Calculated properties

harmonic transition-state theory on rev-vdW-DF2 run on the reaction Ta(NH)I4* → Ta(HI)NI3* on N-terminated ε-TaN(10-11) (remark: this method missed its lab check on barriers; probably too high; only an estimate, as no saddle converged) finished: log10 of the forward rate constant in s⁻¹ at 200 °C = -8.7, log10 of the forward rate constant in s⁻¹ at 300 °C = -4.7, log10 of the forward rate constant in s⁻¹ at 400 °C = -1.8
PBEsol on rescaled r2SCAN geometries run on ScAl [Pm-3m], H_i, ground-state configuration, H adjacent to 2 Al and 4 Sc, H2 gas as the H reservoir (remark: not checked against measurements) finished: energy of solution ΔE_sol (ZPE not included) = 0.08 eV, impurity solution energy after r2SCAN zero-point correction = 0.09 eV